According to B3LYP-D4/C-PCM with no outer waters, [Co(HO2)(OH)(H2O)4] in water (octahedral, quartet, ligand bound by 1 O, protonated at O; ligand, in any protonation state: peroxide) has a Co–O bond distance to the ligand of 1.990 angstrom, a cobalt–hydroxide bond length of 2.035 angstrom, a length of the shortest Co–OH₂ bond of 2.171 angstrom and a maximum Co–O(water) bond length of 2.266 angstrom.
According to B3LYP-D4/C-PCM with no outer waters, Co(H2PO2)(H2O)5⁺ (aq) (octahedral, quartet, ligand bound by 1 O; ligand, in any protonation state: hypophosphite) has a Co–O bond distance to the ligand of 2.055 angstrom, a length of the shortest Co–OH₂ bond of 2.129 angstrom and a maximum Co–O(water) bond length of 2.143 angstrom.